Computed values

At the rev-vdW-DF2 on r²SCAN+rVV10 geometries level, one He atom in amorphous phase of SiO$_2$ (remark: not checked against measurements; a learned potential made the glass) shows an E(host + gas) − E(host) − E(free gas) at the most stable site (median of 5 cells) of -0.05 eV.